At the DFT (PBEsol) level, Ni_Pd (next to 2 Mg and 10 Pd) in MgPd₅ (R32, no. 155) (1 in 20) shows a ΔE_sub of 0.45 eV.
According to DFT (PBEsol), TiPd₄ (110) (I4/m, no. 87) (8.7 Å film) has a specific surface energy of 1.96 J/m².
According to TPSS, V_Bi⁰ in LiSrBi (Pnma, no. 62) (24-atom cell) has a theoretical largest gap near E_F of 0.424 eV and a theoretical energy gap between occupied and unoccupied states of 0.000 eV.
At the BEEF-vdW level, MnAg₄Pt₄ (Cm, no. 8) shows a theoretical bandgap of 0.00 eV.
At the r2SCAN+SOC level, Pb substituting for In in WIr2In (P4/mmm) (1 in 8) shows a ΔE_sub of 1.78 eV.
At the r2SCAN+SOC level, Bi_Sb in BaLaSb (I4/mmm, no. 139) (1 in 10) shows a DOS near E_F (about ±0.4 eV) of 1.056 states/eV per atom.
According to DFT (PBEsol), a nanosheet of MgSn₃O₄ (remark: doubtful) has an ionization energy of 3.39 eV.
At the r2SCAN meta-GGA level, SrAl (P6₃/mmc, no. 194) shows a ΔE_f of -0.24 eV atom⁻¹.
At the MS-B86bl level, the (001) surface of Sc3SeS2 (Immm) (16.7 Å film) (remark: doubtful: it includes the strain energy of another functional's geometry) shows a specific surface energy of 1.08 J/m².
At the r2SCAN meta-GGA level, CrPd₅P (P4/mmm, no. 123) shows a DOS near E_F (about ±0.4 eV) of 0.625 states/eV per atom, a spin polarization near E_F of 65.41 % and a largest atomic spin magnetic moment of 3.619 μB.
According to DFT (PBEsol), Pd substituting for Ge in GeSe2 (I-42d) (1 in 16) has a ΔE_sub of 1.82 eV.
At the DFT-LDA level, Mg_Ti⁰ in Mg₂TiO₄ (Pbam, no. 55) (28-atom cell) (remark: doubtful: the moment doesn't fit the electron count, so bands are partly filled on this k-mesh) shows a total spin magnetic moment of the cell of 1.477 μB and a largest atomic spin magnetic moment of 0.113 μB.
According to DFT (PBEsol), Mg₂LaPd (Cmcm, no. 63) has a DOS near E_F (about ±0.4 eV) of 0.579 states/eV per atom.
According to DFT-LDA, NbPd₄ (100) (I4/m, no. 87) (9.4 Å film) (remark: doubtful: it includes the strain energy of another functional's geometry) has a specific surface energy of 2.50 J/m².
At the r2SCAN+rVV10 level, AuCu₃Al₂ (001) (I4₁/amd, no. 141) (23.0 Å film) (remark: doubtful) shows a DOS near E_F (about ±0.2 eV) of 0.244 states/eV per atom.
At the PBEsol+SOC level, Ba₃Zn₂NiO₆ (C2, no. 5) shows a largest atomic spin magnetic moment of 1.418 μB and a maximum absolute local orbital moment of 0.227 μB.
At the r2SCAN+rVV10 level, Cd_Ga in Na₅GaGe₂ (P2₁/m, no. 11) (1 in 4) shows a theoretical largest gap near E_F of 0.365 eV and a theoretical energy gap between occupied and unoccupied states of 0.000 eV.
According to HSE06 hybrid DFT, Pt_Ag in Ca₂AgO₆I (R3, no. 146) (1 in 4) has a theoretical largest gap near E_F of 1.456 eV, a theoretical energy gap between occupied and unoccupied states of 1.456 eV, a total spin magnetic moment of the cell of 1 μB and a largest atomic spin magnetic moment of 0.699 μB.
At the MS1 level, FeVO₄ (I4̄m2, no. 119) shows a theoretical largest gap near E_F of 2.025 eV and a theoretical energy gap between occupied and unoccupied states of 2.025 eV. When FeVO4 (P-1) is measured, the optical gap is 2.1 eV.
At the r2SCAN meta-GGA level, the (11-20) surface of CsO3Br (R3m) (6.4 Å film) shows a specific surface energy of 0.20 J/m².
At the SCAN+rVV10 level, Cs₂MgBr₄ (I4/mmm, no. 139) (remark: doubtful) shows a harmonic average of the effective mass of holes over crystal directions of 1.656 m_0.
According to DFT (PBEsol), Se_F (site 3 of 3) in K₃Ni₂F₇ (I4/mmm, no. 139) (1 in 14) (remark: not the ground state) has a ΔE_sub of 4.95 eV.
At the HSE06 hybrid DFT level, Zr₃Ir₂RhAl₃ (101̄0) (P6̄2m, no. 189) (12.2 Å film) shows a theoretical bandgap of 0.00 eV.
According to MACE-MPA-0 (machine-learned potential), LaInZnTeSe₂ (Pm, no. 6) has a bulk modulus of 18 GPa.